DFT results

[r²SCAN+rVV10] Pca21-phase ZrO2 with yttrium on 6.25% of its cation sites, 1.56% of its O sites vacant to compensate and a further 3.12% vacant without compensation, fully relaxed, one Zr30Y2O61 special quasirandom structure (SQS), single-domain, x_1 along the long axis and x_3 along P, with P referenced to fluorite (remark: not checked against measurements): stiffness tensor element c44 = 80 GPa, stiffness tensor element c55 = 78 GPa, stiffness tensor element c66 = 107 GPa
[r²SCAN+rVV10] polar orthorhombic Hf0.5Zr0.5O2 (space group 29) with cation-site Ga at 12.5% and compensating O vacancies on 3.12% of the O sublattice, one Hf14Zr14Ga4O62 quasi-random supercell as a single-domain (111) film, equibiaxial strain of +2%, Voigt axes set with 1 on the long axis and 3 on the polarization vector counted from the fluorite structure (remark: not checked against measurements; the polar phase is strongly distorted): stiffness tensor element c44 = 60 GPa, stiffness tensor element c55 = 41 GPa, stiffness tensor element c66 = 61 GPa
[r²SCAN+rVV10] polar orthorhombic HfO2 (space group 29) with cation-site Al at 12.5% and compensating O vacancies on 3.12% of the O sublattice, one Hf28Al4O62 quasi-random supercell as a single-domain (111) film, equibiaxial strain of 0%, Voigt axes set with 1 on the long axis and 3 on the polarization vector counted from the fluorite structure (remark: not checked against measurements; a more distorted form of the stress-free polar phase is lower): stiffness tensor element c44 = 86 GPa, stiffness tensor element c55 = 52 GPa, stiffness tensor element c66 = 103 GPa
[DFT-r2SCAN] polar o-HfO2 co-doped on the cation sublattice with Al (3.12%) and V (3.12%), fully relaxed, one Hf30AlVO64 special quasirandom structure (SQS), single-domain, x_1 along the long axis and x_3 along P, with P referenced to fluorite (remark: not checked against measurements): stiffness tensor element c44 = 84 GPa, stiffness tensor element c55 = 71 GPa, stiffness tensor element c66 = 113 GPa